Simulation summary

According to PBE0-D3(BJ)//ωB97X-D3(BJ), the loss of CF₃ from GeH₃(CF₃) to give GeH₃ in the gas phase (remark: not checked against measurements) has a bond dissociation energy D_0 of 3.11 eV. At the rev-vdW-DF2 level, SiCl₃CH₃* dissociation to CH₃* + SiCl₃* on NiSi₂(111)-Si (remark: not checked against measurements) shows a ΔE_rxn (species adsorbed separately) of -0.78 eV. At the r2SCAN with HSE06 band edges level, the point defect Wᵢ in tetragonal hafnium(IV) oxide (remark: a lower state may be missing; spin-orbit coupling matters here, and is left out; less sure for a partly filled d or f shell; the host's gap may be too narrow) shows a (+4/+2) level relative to the valence band maximum of 3.17 eV and a (+4/+2) level's depth below the conduction band minimum of 3.20 eV. According to scalar-relativistic r2SCAN, an isolated pair of neutral Pb and Bi atoms (lowest electronic state found, relative to the separate atoms) (remark: not checked against measurements) has a V(r = 0.45 Å) of 8685.5 eV, a V(r = 0.5 Å) of 6115.4 eV, a V(r = 0.6 Å) of 3302.9 eV, a V(r = 0.7 Å) of 1916.8 eV, a V(r = 0.8 Å) of 1155.1 eV and a V(r = 0.9 Å) of 719.5 eV. According to r2SCAN, Co on Ga's site in InGaZnO4 (P2/m) (with its cations ordered, in its lowest form at each charge) (remark: the supercell may bias an open shell's anisotropy; not checked against measurements) has a lowest principal elastic dipole moment at charge -1 and EF = Ev (positive sign: defect expands the lattice) of -1.3 eV, an elastic dipole P_mid (intermediate eigenvalue, positive for outward expansion of the crystal), charge -1, EF = VBM of 2.4 eV and a maximum principal elastic dipole, charge -1, EF − E_VBM = 0 (positive for expansion) of 5.1 eV. At the ωB97M(2)//PBE0-D3(BJ) level, the gas-phase reaction Ta(OMe)5 + H2S → Ta(OMe)4(SH) + MeOH (remark: not checked against measurements) shows a ΔrH(298 K) of 19.3 kJ/mol. According to r2SCAN, O in an interstitial site of the Σ3 (111)[1-10] symmetrical tilt boundary in CsCl-structured NiAl (one solute atom per 0.57 nm²) (remark: not checked against measurements) has a Δ(2γ_int) per solute atom in the Rice-Wang model, solute at its most stable site on either fracture surface (negative = embrittling) of -1.14 eV, a solute-induced change in work of separation, with the solute at its most stable site on either fracture surface of -0.32 J m-2 and a surface segregation energy from an interstitial site in bulk NiAl, solute at its most stable site on either fracture surface (negative if bound) of -2.55 eV. According to optB88-vdW//rev-vdW-DF2, C–H bond scission in adsorbed ethylcyclopentadienyl to give cyclo[C(CHCH₃)CHCHCHCH]* + H* on Ru(0001) (remark: the same calculation in rev-vdW-DF2 missed its lab check) has an activation energy (Ea) relative to the adsorbed reactant state of 0.24 eV. According to ωB97M-V/SMD//B3LYP-D4 with 12 explicit outer waters and a learned potential's vibrations, the aqueous conversion of [In(C6H4O2)(OH)(H2O)3] (octahedral, singlet, ligand bound by 2 phenolic O) to [In(C6H4O2)(OH)(H2O)4] (capped trigonal prismatic, singlet, ligand bound by 2 phenolic O) (balanced by liquid water; ligand, in any protonation state: catecholate) (remark: not checked against measurements; unsure by about 10 kJ/mol) has a standard Gibbs free energy change at 25 °C of 22.0 kJ/mol. At the binary-encounter-Bethe (BEB) theory on Hartree-Fock orbitals with an ωB97M-V threshold level, gaseous Nb(NH2)5 (name: pentaamidoniobium) (remark: not checked against measurements; Hartree-Fock's electronic state may differ from DFT's) shows a maximum total electron-impact ionization cross section of 17.8 Å² and an electron energy at which the ionization cross section peaks of 78 eV. According to r2SCAN+rVV10, Sc/Ta co-substituted Pca2₁ Hf₀.₅Zr₀.₅O₂ (Sc on 12.5% of cation sites, Ta on 12.5% of cation sites) (stress-free, one quasi-random Hf12Zr12Sc4Ta4O64 cell, single domain, axis 1 the long one and 3 along the polarization as counted from fluorite) (remark: not checked against measurements) has a piezoelectric coefficient d33 of -2.2 pm/V, a piezoelectric coefficient d31 of -3.8 pm/V, a piezoelectric coefficient d32 of -2.3 pm/V, a piezoelectric coefficient d15 of -3.6 pm/V, a piezoelectric coefficient d24 of 7.2 pm/V and an effective piezoelectric coefficient d33,f of a clamped film along c of -3.96 pm/V. At the r2SCAN+rVV10 level, the reaction Cl* + H* → HCl(g) (recombinative desorption) at the two atoms of one dimer (Ge-Cl and Ge-H) on otherwise clean Si(001)-2×1, with its top two layers of Ge (2.36 nm² cell) shows a TS distance between the Cl and H atoms that become bonded of 1.47 Å, a R(Ge-H) in the transition-state geometry, bond broken of 1.98 Å, a R(Ge-Cl) in the transition-state geometry, bond broken of 2.57 Å and a lower limit of the transition-state imaginary frequency of 266 cm^-1. At the DD-r2SCAN level, Zn_Si-As_Si in elemental silicon (Si) (in its lowest form at each charge) (remark: the spin is unsure) shows a relaxation volume at charge +1, Fermi level at the top of the valence band of 4.7 Å^3, a charge-state +1 relaxation volume, Fermi level pinned to the conduction band edge of 2.0 Å^3, a slope of defect formation energy vs. (001) biaxial tensile strain, charge state +1, Fermi level at VBM of -37 meV/%, a lowest slope of formation energy vs. tensile strain among defect orientations, uniaxial stress along [110], charge +1, Fermi level at the valence band maximum of -44 meV/% and a maximum strain derivative of the defect formation energy over orientations, uniaxial tension along [110], charge state +1, Fermi level at the VBM of 9 meV/%. According to rev-vdW-DF2, the band of the torsion of OH2 bonded to Ga (mixed with the bend of OH bonded to Ga; the highest in wavenumber of 3 such; one mode per cell) on GaN(0001), with OH on three in four of the top Ga atoms and H2O on the rest (1.0 nm² cell) (remark: not checked against measurements; the slab has an unscreened polarization field) has an IIR per cell (E ⊥ surface) of 0.1 km/mol. According to r2SCAN, decohesion at a (111) layer of niobium atoms substituting for copper in copper (Cu) (Fm-3m) (4.52 Nb per nm² or 1 per 4 primitive cells of the plane, neutral cell, cut between atomic planes 2.06 Å apart) has a maximum local magnetic moment at a rigid opening of 0.25 Å of 0.56 μ_B, a maximum local magnetic moment at a rigid opening of 0.45 Å of 0.58 μ_B, a maximum local magnetic moment at a rigid opening of 0.5 Å of 0.59 μ_B, a maximum local magnetic moment at a rigid opening of 0.65 Å of 0.59 μ_B, a maximum local magnetic moment at a rigid opening of 0.9 Å of 0.58 μ_B and a maximum local magnetic moment at a rigid opening of 1.4 Å of 0.56 μ_B. At the TASK on r2SCAN geometries level, GaN (P63mc) with Si on 6.25% of the Ga sites (2.7×10²¹ cm⁻³) (periodic array of neutral dopants, at the undoped r2SCAN lattice, no spin-orbit coupling) (remark: the same calculation in HSE06 missed its lab check) shows an optical effective mass for E ∥ c (pure host, rigid bands, equal electron count) of 0.557 m_e and a conductivity effective mass perpendicular to c (pristine host, rigid-band model, same electron density) of 0.629 m_e. According to r2SCAN+rVV10, AlCl3 adsorbed on bare α-Al2O3(0001) (coverage 0.73 per nm², intact) has an energy cost of deforming the surface to its adsorbed geometry of 2.50 eV, an E(adsorbate in adsorbed geometry) − E(relaxed free adsorbate) of 3.90 eV, an interaction energy between the deformed adsorbate and the deformed surface of -12.10 eV, a nonlocal dispersion component of E_ads of -0.43 eV, an adsorption-induced change in zero-point energy of 0.05 eV and an ω_max of the adsorbate (harmonic) of 590 cm^-1. According to rev-vdW-DF2, RhAl(110) slab with Al/Rh termination and an adsorbed layer of Al atoms (1.01 nm² cell) (remark: not checked against measurements; lies above a mixture of thinner and denser layers in rev-vdW-DF2) has an E_f per adsorbate at 5.9 nm⁻² (average, referenced to bulk Al) of -0.41 eV, an E_f per adsorbate at 7.9 nm⁻² (average, referenced to bulk Al) of -0.40 eV and an E_f per adsorbate at 9.9 nm⁻² (average, referenced to bulk Al) of -0.39 eV. According to harmonic transition-state theory on optB88-vdW//rev-vdW-DF2, the step in which adsorbed CH₃C(O)NCH₂ and adsorbed O react to give adsorbed CH₃C(O)NCH and adsorbed OH on Rh(111) (remark: the same calculation in rev-vdW-DF2 missed its lab check on barriers) has a log10 of the forward rate coefficient in s⁻¹ per surface site at 200 °C, for unit coverages of the reactants of -1.5, a log10 of the forward rate coefficient in s⁻¹ per surface site at 300 °C, for unit coverages of the reactants of 1.2, a log10 of the forward rate coefficient in s⁻¹ per surface site at 400 °C, for unit coverages of the reactants of 3.0 and a lg(k_rev/s⁻¹) at 300 °C, site-normalised, unit coverages of 4.2. At the rev-vdW-DF2 level, CH₃CH* → CH₃C* + H* on Mo(321) (remark: not checked against measurements) shows a ΔE_rxn (species adsorbed separately) of -0.79 eV. According to HSE06 on r2SCAN geometries, a Zn atom (bonded to 5 O; 2.45 Å from the defect) at interstitial H (charge +1; as a hydroxyl; nearest metals Ga at 2.3 Å, Zn at 2.5 Å, Ga at 2.5 Å, Ga at 2.5 Å and Zn at 2.8 Å) in amorphous mixed oxide of indium, gallium and zinc in the atomic proportions 1:4:1 (remark: such values missed their lab check; a learned potential made the glass) has a ⁶⁷Zn NQCC (C_Q) of 9.0 MHz. According to LDA, Pca2_1 ZrO₂:(La,Ce) with 6.25% La and 3.12% Ce on the cation sublattice and 1.56% charge-compensating V_O on the O sublattice (stress-free, one quasi-random Zr29La2CeO63 cell, uniform polarization reversal with oxygen crossing the cation planes, through Pbcm) (remark: not checked against measurements) has a polarization switching barrier of 122.5 meV per formula unit, a ΔE between final and initial polarization states, E_final − E_initial, with dopants kept on their original sites of -0.5 meV per formula unit and a Ps = ΔP/2 along the c axis of 69.3 μC/cm2. According to RPBE//r2SCAN+rVV10, the reaction O-H* + AlCl3 → O-AlCl2* + HCl (first ligand exchange) on silanol-terminated SiO₂(101) in the α-cristobalite structure, αOH = 4.9 OH/nm² (single silanols only) (1.63 nm² cell) (remark: r2SCAN+rVV10 missed its lab check on barriers; a lower path may exist) has a ΔE‡ (from the adsorbed state) of 0.73 eV, a relative energy of the transition state (zero = separated reactants) of -0.12 eV, a reverse barrier from the adsorbed products of 0.46 eV and an energetic span δE, max(Ej − Ei) with state j after state i, desorption included of 0.80 eV. At the HSE06 (partly with r2SCAN force constants) + T-matrix and Boltzmann transport level, the point defect Niᵢ in aluminium nitride (AlN) (charge +2, 2 unpaired electrons, no free-carrier scattering, 1e20 defects/cm³, averaged over directions) (remark: the same calculation in r2SCAN missed its lab check on dopants that give free carriers; the defect's scattering is probably a little low; leaves out scattering by the defect's spin or reorientation) shows a thermal conductivity (lattice part, 200 K) of 228 W/mK, a thermal conductivity (lattice part, 400 K) of 119 W/mK and a thermal conductivity (lattice part, 600 K) of 84.1 W/mK.